Calculated properties

a regular Ge-Ge bond with added 2 H near the interface of nitrided GeO2 on Ge(001), 1.1 Å into the Ge from interface 2; HISS (remark: one site in one model; a metastable level in HSE06; the passivant doesn't stay bonded at the defect; its depth differs with its charge; the same calculation in HSE06 missed its lab check); trap energy ET − EV for the +2/+1 transition, referenced to the Ge valence band: 0.76 eV